formula & case & theory & remark & result \\
\hline
inward hopping of C at the Ru (101̄1) facet & C coverage 1.5 atoms/nm², from the most stable surface site to the most stable subsurface site up to 2.15 Å deep & RPBE on rescaled rev-vdW-DF2 geometries & the same calculation in rev-vdW-DF2 missed its lab check & overall barrier (without zero-point energy) 1.63 eV \\
hydroxylated monoclinic HfO₂(001) surface bearing 7.6 bridging OH per nm² & reaction O-Zr(C5H5)(NMe2)2* + H2O → O-Zr(C5H5)(NMe2)(OH)* + HNMe2 (co-reactant's ligand exchange; following O-H* + ZrCp(NMe2)3 → O-Zr(C5H5)(NMe2)2* + HNMe2; the grafted Zr is bonded to two O and one OH of the surface), in-plane supercell area of 1.06 nm² & r2SCAN+rVV10 & this method missed its lab check on barriers; a higher saddle may lie on the way; the barrier may be largely the molecule's release from another site; the path ends above the lowest product, and the step's own rise may be far lower & overall barrier (largest rise from any state to a later one, desorption included) 0.86 eV \\
hydroxylated wurtzite ZnO (101̄0) with terminal OH, bridging OH and H₂O densities of 3.0, 3.0 and 3.0 nm⁻² respectively & reaction O-H* + SiCl4 → O-SiCl3* + HCl (first ligand exchange), A = 1.34 nm² per surface cell & rev-vdW-DF2//r2SCAN+rVV10 & r2SCAN+rVV10 missed its lab check on barriers; a barrierless path may exist; a higher saddle may lie on the way; a lower path may exist; a surface atom is also pulled from its site; the path ends above the lowest product, and the step's own rise may be far lower; the saddle covers only part of the step & overall barrier (largest rise from any state to a later one, desorption included) 1.83 eV \\
InF3(01-12) & ligand transfer F* + SiCl(CH3)3 → Cl* + SiF(CH3)3, which hands Cl to a top In atom (originally bonded to 6 F), 1.17 nm² cell & r2SCAN+rVV10 & this method missed its lab check on barriers; a more strongly bound state lies off this path & overall barrier (largest rise from any state to a later one, desorption included) 0.58 eV \\
Si(100)-(2×1) with a monolayer of hydrogen (one H on every dimerized Si) & reaction Si-H* + Ta(OEt)5 → Si-Ta(OEt)4* + EtOH (ligand exchange on a hydrogen-ended surface), in-plane supercell area of 1.18 nm² & rev-vdW-DF2//r2SCAN+rVV10 & not checked against measurements & overall barrier (largest rise from any state to a later one, desorption included) 1.14 eV \\
H migration toward the Si/Ti-terminated (0001) face of Ti₅Si₃ from just beneath it & 2.1 H atoms/nm², from the lowest-energy site at a depth of 2.15–4.3 Å to the lowest-energy site within 2.15 Å below the surface & RPBE on rescaled rev-vdW-DF2 geometries & not checked against measurements & overall barrier (without zero-point energy) 0.35 eV \\
Ge(100)(2×1) with two H atoms per dimer (one on each Ge) & etch step (*Ge)2(*GeH)Ge• + Cl2(g) → (*Ge)2(*GeH)GeCl + Cl(g) (the dangling bond taking Cl from Cl2), simulation cell of 1.28 nm² & rev-vdW-DF2//r2SCAN+rVV10 & r2SCAN+rVV10 missed its lab check on barriers; no saddle was found; other bonds change too; semilocal DFT tends to lower or remove radicals' barriers; the barrier from the intact adsorbed state is unknown & overall barrier (largest rise from any state to a later one, desorption included) 1.78 eV \\
Ti(0001) with 7.6 F per nm² on its terrace & etch step *TiF2 + *F → TiF3(g) (the Ti is an adatom, and takes F from the terrace), 1.19 nm² cell & RPBE//r2SCAN+rVV10 & not checked against measurements; a higher saddle may lie on the way; its electronic state is in doubt; r2SCAN+rVV10's magnetism here may be an artefact; the open-shell product is less sure & overall barrier (largest rise from any state to a later one, desorption included) 2.55 eV \\
outward N diffusion at Rh(100) & 6 N adatoms per cell (10.4 nm⁻²), the most weakly bound one resurfacing from its preferred site at most 2.15 Å deep to its preferred surface site while the rest remain adsorbed & r2SCAN+rVV10 on rescaled rev-vdW-DF2 geometries & not checked against measurements; a whole plane shifted sideways, so it may depend on the slab's size; metastable, as a structure with one of the layer's atoms under the surface lies lower; a lower route may have been missed & overall barrier (without zero-point energy) 0.48 eV \\
outward migration of H at the Si-terminated (021) surface of C49-TiSi₂ & axes a < c < b, the most weakly bound atom of an adsorbed layer of 9.8 H atoms/nm² (8 per cell), with the others left on the surface, from its most stable site 2.37 to 4.73 Å deep to that up to 2.37 Å deep & BEEF-vdW on rescaled rev-vdW-DF2 geometries & not checked against measurements; the real surface would probably be partly covered by its own adatoms; metastable, as a structure with another adatom moved lies lower; a lower minimum on the inner side makes the barrier from there higher; the saddle leads to a state with another adatom moved & overall barrier (without zero-point energy) 0.00 eV \\
fluorinated α-Al2O3(0001), with 10.2 F per nm² & ligand transfer F* + AlCl(CH3)2 → CH3* + AlFCl(CH3), which hands CH3 to a top Al atom (originally bonded to 2 O and 2 F), 1.37 nm² cell & ωB97M-V//r2SCAN+rVV10 & r2SCAN+rVV10 missed its lab check on barriers; a higher saddle may lie on the way; a more strongly bound state lies off this path; the starting site has a lower form & overall barrier (largest rise from any state to a later one, desorption included) 1.33 eV \\
outward transport of fluorine atoms at the ZrSi₂ (021) facet terminated by silicon & c shortest, b longest, 1.6 F atoms per nm², from the ground-state site at most 2.58 Å deep up to the ground-state surface site & RPBE on rescaled rev-vdW-DF2 geometries & not checked against measurements & overall barrier (without zero-point energy) 0.27 eV \\
amorphous SiO₂ surface with OSiMe3 and OH coverages of 2.1 and 2.1 nm⁻², respectively & etch step (*O)3Si(OSi(CH3)3) + HF(g) + H2O(g) → (*O)2SiF(OSi(CH3)3) + *OH + H2O(g) (HF breaking the Si-O back bond, with H2O as the proton's relay), scission of the 1.61 Å bond at the Si with starting Si-O bonds of 1.59, 1.61, 1.65 and 1.65 Å, in-plane cell area 1.45 nm² & r2SCAN+rVV10 & this method missed its lab check on barriers; a better way to the gas may need less; one patch of a glass that a learned potential made; one site of one small amorphous model; the saddle covers only part of the step & overall barrier (largest rise from any state to a later one, desorption included) 0.95 eV \\
amorphous-phase AlOF & ligand transfer F* + SiHCl(CH3)2 → H* + SiFCl(CH3)2, which hands H to a top Al atom (originally bonded to 4 F and 2 O), surface area of 1.39 nm² per cell & HSE06-D3(BJ)//r2SCAN+rVV10 & r2SCAN+rVV10 missed its lab check on barriers; a lower path may exist; includes a rearrangement after desorption; one site of one small amorphous model; the barrier may be largely the molecule's release from another site; the starting site has a lower form & overall barrier (largest rise from any state to a later one, desorption included) 1.86 eV \\
hydroxylated anatase TiO₂(001) with 4.7 terminal OH/nm² & reaction O-H* + Ti(NEtMe)4 → O-Ti(NEtMe)3* + HNEtMe (first ligand exchange), A = 1.28 nm² per surface cell & rev-vdW-DF2//r2SCAN+rVV10 & r2SCAN+rVV10 missed its lab check on barriers; no saddle was found & overall barrier (largest rise from any state to a later one, desorption included) 0.09 eV \\
hydroxylated rutile SnO2(110), with 4.7 terminal OH and 4.7 bridging OH per nm² & reaction O-H* + Hf(NMe2)4 → O-Hf(NMe2)3* + HNMe2 (first ligand exchange), 1.29 nm² cell & RPBE//r2SCAN+rVV10 & r2SCAN+rVV10 missed its lab check on barriers; charge probably enters the slab's conduction band, so it's sensitive to the k-mesh and method; no saddle was found; sensitive to the slab's thickness & overall barrier (largest rise from any state to a later one, desorption included) 0.04 eV \\
inward diffusion of O at the Al-terminated NiAl(100) surface & 1.5 O atoms/nm², from its most stable site up to 2.15 Å deep to that 2.15 to 4.3 Å deep & r2SCAN+rVV10 on rescaled rev-vdW-DF2 geometries & not checked against measurements & overall barrier (without zero-point energy) 0.54 eV \\
outward diffusion of nitrogen at the Mo/Si-terminated tetragonal MoSi₂(110) surface & 5 N adatoms per cell (9.3 per nm²), the least tightly bound one going from its lowest-energy absorbed state 2.15–4.3 Å deep to the lowest-energy one up to 2.15 Å deep, the rest staying on the surface & RPBE on rescaled rev-vdW-DF2 geometries & not checked against measurements; the layer reconstructs the surface, and other reconstructions may be lower & overall barrier (without zero-point energy) 0.82 eV \\
outward transport of phosphorus atoms at the NbSi₂ (101̄2) facet terminated by silicon & areal density 1.0 P atoms/nm², from the strongest binding site no more than 2.15 Å below the surface to the strongest one on it & RPBE on rescaled rev-vdW-DF2 geometries & not checked against measurements; a host atom moved far off its site; metastable, as a structure with a displaced host atom lies over 1 eV lower; the saddle leads to a state with a displaced host atom & overall barrier (without zero-point energy) 0.01 eV \\
O diffusion into the Al-terminated γ-TiAl(110) surface & indices of the four-atom cell, the most weakly bound atom of an adsorbed layer of 10.2 O atoms/nm² (7 per cell), with the others left on the surface, from its most stable site on the surface to that up to 2.15 Å deep & rev-vdW-DF2 & not checked against measurements; the saddle leads to a state with another adatom moved & overall barrier (without zero-point energy) 0.92 eV; zero-point correction to the barrier -0.03 eV; rate prefactor (300 °C) 8e+12 s⁻¹ \\
(010)-oriented β-Ga₂O₃ with a hydroxylated surface, 5.8 terminal and 5.8 bridge-bonded OH per nm² & reaction O-H* + Hf(NEtMe)4 → O-Hf(NEtMe)3* + HNEtMe (first ligand exchange), A = 1.37 nm² per surface cell & HSE06-D3(BJ)//r2SCAN+rVV10 & r2SCAN+rVV10 missed its lab check on barriers; a barrierless path may exist; a lower path may exist; the path ends above the lowest product, and the step's own rise may be far lower & overall barrier (largest rise from any state to a later one, desorption included) 0.71 eV \\
clean bixbyite In₂O₃(111) surface & etch step *OH + *OH → *O + H2O(g) (H2O forming from OH and a neighbouring OH; once the site has reacted with 2 HBr), simulation cell of 1.78 nm² & HSE06-D3(BJ)//r2SCAN+rVV10 & not checked against measurements; a better way to the gas may need less; the initial surface may have a lower form & overall barrier (largest rise from any state to a later one, desorption included) 2.65 eV \\
RuAl(110) with 1.0 Cl per nm² on its terrace & etch step *RuCl + *Cl → RuCl2(g) (the Ru is an adatom, and takes Cl from the terrace), surface area of 1.00 nm² per cell & rev-vdW-DF2//r2SCAN+rVV10 & not checked against measurements; a higher saddle may lie on the way; a lower path may exist; its electronic state is in doubt; r2SCAN+rVV10's magnetism here may be an artefact; the open-shell product is less sure & overall barrier (largest rise from any state to a later one, desorption included) 5.15 eV \\
inward diffusion of N at the Si-terminated tetragonal WSi2(112) surface & the most weakly bound atom of an adsorbed layer of 9.7 N atoms/nm² (8 per cell), with the others left on the surface, from its most stable site up to 2.15 Å deep to that 2.15 to 4.3 Å deep & RPBE on rescaled rev-vdW-DF2 geometries & not checked against measurements; the layer reconstructs the surface, and other reconstructions may be lower & overall barrier (without zero-point energy) 3.01 eV \\
HfF4(100) & ligand transfer F* + SiCl(CH3)3 → Cl* + SiF(CH3)3, which hands Cl to a top Hf atom (originally bonded to 6 F), 1.52 nm² cell & RPBE//r2SCAN+rVV10 & r2SCAN+rVV10 missed its lab check on barriers; a more strongly bound state lies off this path & overall barrier (largest rise from any state to a later one, desorption included) 1.06 eV \\
4H-SiC(0001) saturated with OH, one on every outermost Si atom & reaction O-H* + Ti(NMe2)4 → O-Ti(NMe2)3* + HNMe2 (first ligand exchange), A = 0.98 nm² per surface cell & rev-vdW-DF2//r2SCAN+rVV10 & r2SCAN+rVV10 missed its lab check on barriers; includes a rearrangement after desorption; on the hexagonally stacked one of this polytype's two terraces & overall barrier (largest rise from any state to a later one, desorption included) 0.17 eV \\
outward N diffusion at W(100) & areal density 1.2 N atoms/nm², from the strongest binding site no more than 2.15 Å below the surface to the strongest one on it & rev-vdW-DF2 & this method missed its lab check & overall barrier (without zero-point energy) 2.07 eV; zero-point correction to the barrier -0.02 eV; rate prefactor (300 °C) 6.4e+12 s⁻¹ \\
adsorbate-free GaP(110) & etch step *Ga + *PH2 + HCl(g) → *Ga-Cl + PH3(g) (HCl turning PH2 into PH3; once the site has reacted with 2 HCl), surface area of 1.25 nm² per cell & rev-vdW-DF2//r2SCAN+rVV10 & not checked against measurements; a better way to the gas may need less; a lower path may exist; the saddle may be that of another motion & overall barrier (largest rise from any state to a later one, desorption included) 0.88 eV \\
amorphous-phase HfOF₂ & ligand transfer F* + SiHCl(CH3)2 → Cl* + SiHF(CH3)2, which hands Cl to a top Hf atom (originally bonded to 6 F), surface area of 1.39 nm² per cell & RPBE//r2SCAN+rVV10 & r2SCAN+rVV10 missed its lab check on barriers; a higher saddle may lie on the way; a more strongly bound state lies off this path; one site of one small amorphous model; the barrier may be largely the molecule's release from another site & overall barrier (largest rise from any state to a later one, desorption included) 0.89 eV \\
outward C transport at the MnP-type RhSi(011) surface terminated by Si & lattice parameters b < a < c, 1.3 C atoms per nm², most stable site 2.15–4.3 Å deep → most stable site 0–2.15 Å deep & r2SCAN+rVV10 on rescaled rev-vdW-DF2 geometries & not checked against measurements; a whole plane shifted sideways, so it may depend on the slab's size & overall barrier (without zero-point energy) 1.23 eV \\
C in-diffusion at the ferromagnetic Ni(111) surface & carbon at 2.1 atoms per nm², moving from its lowest energy minimum at depths up to 2.15 Å to its lowest at depths of 2.15 to 4.3 Å & BEEF-vdW on rescaled rev-vdW-DF2 geometries & the same calculation in rev-vdW-DF2 missed its lab check & overall barrier (without zero-point energy) 2.10 eV \\
(011̄2) surface of α-AlF₃ at its pentacoordinate site & ligand transfer F* + BCl3 → Cl* + BFCl2, which hands Cl to a top Al atom (originally bonded to 5 F; already with 1 Cl in place of as many F), surface area of 1.92 nm² per cell & r2SCAN+rVV10 & this method missed its lab check on barriers; a higher saddle may lie on the way; a more strongly bound state lies off this path; no saddle was found; other bonds change too; the ligand ends on another atom & overall barrier (largest rise from any state to a later one, desorption included) 0.59 eV \\